MACE-MPA-0 (machine-learned potential) gives monoclinic La<sub>2</sub>Pd<sub>2</sub>Pt<sub>4</sub>Ga [C2] a bulk modulus of 124 GPa. PET-OMAD-S (machine-learned potential) gives MgNb2C [Cm] a bulk modulus of 115 GPa. rVV10 gives W4Te3S5 [Cm] a bulk modulus of 49 GPa. MACE-MPA-0 (machine-learned potential) predicts that monoclinic Sr<sub>2</sub>IrRhO<sub>8</sub> [C2] has a bulk modulus of 60 GPa. DFT (PBEsol) gives monoclinic HgSb<sub>2</sub>SeSCl<sub>2</sub> [Cm] a bulk modulus of 19 GPa. EAM (force field) predicts that monoclinic TiAu<sub>9</sub> [C2/m] has a bulk modulus of 157 GPa. SevenNet-l3i5 (machine-learned potential) predicts that monoclinic Au<sub>4</sub>Ag<sub>3</sub>Cd<sub>2</sub> [C2/m] has a bulk modulus of 100 GPa. SevenNet-0 (machine-learned potential) gives K2LiHgF6 [Fm-3m, cubic] a bulk modulus of 37 GPa. DFT (PBEsol) predicts that tetragonal Mn<sub>2</sub>Fe<sub>4</sub>Pt<sub>3</sub>Ni<sub>3</sub> [P4mm] has a bulk modulus of 205 GPa. PET-OMat-S (machine-learned potential) predicts that monoclinic Cu<sub>4</sub>Mg<sub>2</sub>TiSnS<sub>2</sub>Te<sub>6</sub> [Cm] has a bulk modulus of 49 GPa. DFT (PBEsol) predicts that tetragonal Ti<sub>3</sub>PdNi<sub>2</sub> [P4/mmm] has a bulk modulus of 169 GPa. DFT (PBEsol) predicts that cubic HfAgCuIn [F-43m] has a bulk modulus of 130 GPa. MACE-MPA-0 (machine-learned potential) predicts that tetragonal Mn<sub>2</sub>Zr<sub>2</sub>CGe<sub>2</sub> [I4/mmm] has a bulk modulus of 124 GPa. PET-OMAD-S (machine-learned potential) predicts that tetragonal BaPd<sub>2</sub>InAl [P4/nmm] has a bulk modulus of 73 GPa. DFT (PBEsol) gives hexagonal Ti<sub>4</sub>C<sub>2</sub>AsP [P-6m2] a bulk modulus of 189 GPa. PET-OMat-S (machine-learned potential) gives orthorhombic Ta<sub>3</sub>Nb<sub>2</sub>Ge [Cmmm] a bulk modulus of 175 GPa. PET-OMat-S (machine-learned potential) predicts that MgZrSc5Sn [Amm2] has a bulk modulus of 61 GPa. MACE-MPA-0 (machine-learned potential) predicts that CuBiO3 [P21/c] has a bulk modulus of 41 GPa. r2SCAN meta-GGA gives LaInZnSe3 [P21/m] a bulk modulus of 23 GPa. DFT (PBEsol) predicts that Nb4Au [C2/m] has a bulk modulus of 187 GPa. PET-OMat-S (machine-learned potential) gives Ir4Ni [I4/m] a bulk modulus of 303 GPa. DFT (PBEsol) predicts that tetragonal CaAuBi<sub>2</sub> [P4/nmm] has a bulk modulus of 55 GPa. PET-OMat-S (machine-learned potential) predicts that tetragonal Ti<sub>6</sub>CoCu [I4/mmm] has a bulk modulus of 119 GPa. PET-MAD-S 1.6 (machine-learned potential) gives monoclinic Mg<sub>3</sub>ZnS<sub>3</sub>Te [Pm] a bulk modulus of 55 GPa. MACE-MPA-0+D3(BJ) (machine-learned potential) gives Mg2Zn3O5 [C2] a bulk modulus of 132 GPa. MACE-MPA-0 (machine-learned potential) predicts that tetragonal NbIr<sub>2</sub>Rh [P4/mmm] has a bulk modulus of 333 GPa. DFT (PBEsol) predicts that Cs4Rb4TeSe3 [I4mm] has a bulk modulus of 14 GPa. DFT (PBEsol) gives Y4Ge2N [I4/mmm] a bulk modulus of 89 GPa. MACE-MPA-0 (machine-learned potential) predicts that monoclinic Ca<sub>3</sub>MgB<sub>16</sub> [Pm] has a bulk modulus of 157 GPa. r2SCAN meta-GGA gives orthorhombic CoPSe [Pbca] a bulk modulus of 138 GPa. MACE-MPA-0 (machine-learned potential) gives Ta2WMn [P4/mmm] a bulk modulus of 292 GPa. SevenNet-0 (machine-learned potential) predicts that Ti3IrCo2 [P-3m1] has a bulk modulus of 170 GPa.